Simulation summary

Crystal, Symmetry, Case, Theory, Remark, Result
HfVTe4, P2/m, -, rev-vdW-DF2, -, density of states within about 0.2 eV of the Fermi energy 0.548 states/eV per atom; spin polarization around the Fermi energy 62.67 %; largest local spin magnetic moment μ_spin 1.439 Bohr magnetons
willemite-II Si3N4, I-43d, -, PBE, -, a-axis lattice constant 6.488 angstrom
YSc3AlN5, Cm, "Si at the N position (next to 4 Sc and 2 Y), site fraction 1/15", WC, -, computed largest E_g near the Fermi energy 0.317 eV; computed HOMO-LUMO energy gap ΔE_HL 0.000 eV
TaTiSi2, -, "(100)-oriented slab, roughly 7 angstroms thick, using the ordered phase's crystallographic axes", SCAN, -, density of states within about 0.2 eV of the Fermi energy 0.648 states/eV per atom
Mg2In4SbAs, Cc, -, PBEsol, doubtful: the cell and its end members may not have kept one structure, energy relative to the composition-weighted average of MgIn2Sb and MgIn2As in their Cm forms 2.505 meV atom⁻¹
Mg2CdZn2O5, R3m, "neutral antisite Cd on the Mg sublattice (site 2 of 2), 30-atom supercell, referenced to the pure elements", SevenNet-0 (machine-learned potential), -, defect formation energy 3.34 eV
TaAl, P4/mmm, -, PBEsol, -, density of states within about 0.4 eV of the Fermi energy 0.431 states/eV per atom
Hf2Se3S3, Pm, "sheet, 1 layer", PBE+D3(BJ), doubtful, ionization energy 5.61 eV